Calculated properties

Crystal & Symmetry & Functional & Energy of mixing from HgSb2S4 and CdSb2S4 in the C2/m structure [meV/atom] \\
\hline
monoclinic CdHgSb$_4$S$_8$ & C2/m & vdW-DF-C09 & 4.882 \\